| formula | system | theory | distance from Ce to its nearest bonded neighbor at the lowest-energy domain-wall site [Å] | Ce Bader charge at the energetically favored wall site [e] | shortest cerium bond in the energetically preferred domain [Å] | QB(Ce), lower-energy domain [e] |
|---|---|---|---|---|---|---|
| Ce_Al at the 180° (10-10) domain wall in wurtzite AlN | IDB*-type inversion domain wall (zigzag), defect in the +1 charge state, areal defect density 1/93 Å⁻² | r2SCAN+rVV10 | 2.14 | 2.03 | 2.15 | 2.02 |